Simulation summary

| formula | space group | functional | mean distance from the Ta site to its 7 nearest neighbours [Å] |
|---|---|---|---|
| monoclinic HfTaTi2Si4 | Pm | GGA-PBEsol | 2.681 |
| monoclinic ZrW2TaSi4 | Pm | GGA-PBEsol | 2.600 |